Simulation summary

We ran AM05 on Cs1 F3 Li1 Na1 (I4mm) and found that its volume per atom is 16 A^3/atom.
When Ag1 Al3 Au5 Zr3 (Imm2) is calculated with PBEsol, the volume per atom is 18 A^3/atom.
We ran PBEsol on Rh4IrPtCu6 (Cm) and found that its volume per atom is 13 A^3/atom.
When ordered Mg0.25Zn0.75O (P-43m) is calculated with HSE06, the volume per atom is 12 A^3/atom.
When Ca1 Cd1 Ga3 (F222) is calculated with HISS, the volume per atom is 21 A^3/atom.
We ran r2SCAN+rVV10 on As1 Ca1 P1 Pd2 (I4mm) and found that its volume per atom is 18 A^3/atom.
When Ag2 Pb1 Te4 Zn1 (I-42m) is calculated with SevenNet-l3i5 (machine-learned potential), the volume per atom is 34 A^3/atom.
We ran PBEsol on Nb2 W3 Zr1 (P4/mmm) and found that its volume per atom is 17 A^3/atom.
When Al1 Mn1 Rh2 (P4/mmm) is calculated with HISS, the volume per atom is 14 A^3/atom.
We ran r²SCAN on Al1 As1 Ga1 Sb1 (Pmc2_1) and found that its volume per atom is 26 A^3/atom.
When Bi1 K1 S1 Se1 (R3m) is calculated with PET-MAD-S 1.6 (machine-learned potential), the volume per atom is 29 A^3/atom.
When ordered PbSe0.6Te0.4 (Immm) (under an applied pressure of 1 GPa) is calculated with MACE-MPA-0 (machine-learned potential), the volume per atom is 32 A^3/atom.